First-principles data

According to GGA-PBEsol, Al5Bi2AsSb2 [R3m] has a formation energy from the elements of -0.06 eV per atom. According to SevenNet-l3i5 (machine-learned potential), Au$_2$In$_2$SnSb [R3m] has a formation energy from the elements of -0.14 eV per atom. According to MS2, ordered Na$_{0.5}$K$_{0.5}$Se$_{0.5}$S$_{0.5}$ [P3m1] has a formation energy from the elements of -0.91 eV per atom. According to r²SCAN, SnGe4Pb7 [P3m1] has a formation energy from the elements of 0.25 eV per atom. According to TM, MgZr$_3$Pt$_2$AgAl$_2$ [Amm2] (remark: doubtful: it includes the strain energy of another functional's geometry) has a formation energy from the elements of -0.63 eV per atom. According to HSE, Zr$_3$W$_3$Ge$_2$Si [P$\bar{6}$2m] has a formation energy from the elements of -0.51 eV per atom. According to r²SCAN, ZnAu$_2$GeS$_2$Se$_2$ [C2] has a formation energy from the elements of -0.39 eV per atom. At the HSE level, In$_2$NP [Pmm2] (remark: doubtful: it includes the strain energy of another functional's geometry) shows a formation energy from the elements of 0.01 eV per atom. According to GGA-PBEsol, WRe2O8 [P-3m1] (remark: doubtful: it includes the strain energy of another functional's geometry) has a formation energy from the elements of -1.66 eV per atom. According to r²SCAN+SOC, ordered Tl$_2$Sb$_{0.5}$As$_{0.5}$Bi [I$\bar{4}$] has a formation energy from the elements of 0.10 eV per atom. According to MACE-MPA-0 (machine-learned potential), Li3PSSe3 [Cm] has a formation energy from the elements of -0.80 eV per atom. At the DFT-LDA level, Ba$_2$CaSe$_3$ [P$\bar{3}$m1] shows a formation energy from the elements of -2.04 eV per atom. According to SOGGA, erbium oxyfluoride [P4/nmm] (remark: doubtful: it includes the strain energy of another functional's geometry) has a formation energy from the elements of -3.56 eV per atom. At the GGA-PBEsol level, MgLu2Zn [Fm-3m] shows a formation energy from the elements of -0.13 eV per atom. According to optB86b-vdW, VSiW [I4mm] has a formation energy from the elements of -0.20 eV per atom. According to PET-OMat-S (machine-learned potential), MgAg$_2$SnSe$_3$Te [Cm] has a formation energy from the elements of -0.45 eV per atom. At the HSE level, TaRhPt [Imm2] (remark: doubtful: it relaxed to a cell whose proportions differ from the given one's by over 8%) shows a formation energy from the elements of -0.78 eV per atom. According to rVV10, iron digermanide [P4$_2$/mnm] (remark: doubtful: it includes the strain energy of another functional's geometry) has a formation energy from the elements of 0.02 eV per atom. At the PET-OMat-S (machine-learned potential) level, Y$_2$PtP [Amm2] shows a formation energy from the elements of -1.35 eV per atom. At the r²SCAN level, HfAuAl [P$\bar{6}$m2] shows a formation energy from the elements of -0.60 eV per atom. At the PET-OMat-S (machine-learned potential) level, Ta$_2$Sn [P6$_3$/mmc] shows a formation energy from the elements of 0.20 eV per atom. According to DFT-LDA, ordered GeS$_{0.5}$Se$_{1.5}$ [C2/m] (remark: doubtful: it includes the strain energy of another functional's geometry) has a formation energy from the elements of -0.19 eV per atom. At the rMS-RPBEl level, Ta2FeCoNi4 [Cmmm] (remark: doubtful: it includes the strain energy of another functional's geometry) shows a formation energy from the elements of -0.26 eV per atom. At the r²SCAN level, Hf$_3$TaN [Pm$\bar{3}$m] shows a formation energy from the elements of -0.81 eV per atom.